Calculated properties

Calculations on MnCo<sub>3</sub> (space group P6<sub>3</sub>/mmc) with PET-OMat-S (machine-learned potential) yield an elastic constant C44 of 116.0 GPa, a Poisson's ratio (Hill average) of 0.113, a longitudinal speed of sound in a polycrystal of 5.843 km/s, a transverse speed of sound in a polycrystal of 3.858 km/s and an elastic Debye temperature of 578.5 K.
With MACE-MPA-0 (machine-learned potential), we obtain for BaMnS<sub>2</sub>O<sub>8</sub> (space group R-3) an elastic constant C44 of 32.61 GPa, a Poisson's ratio (Hill average) of 0.258, a longitudinal speed of sound in a polycrystal of 4.756 km/s, a transverse speed of sound in a polycrystal of 2.717 km/s and an elastic Debye temperature of 374.5 K.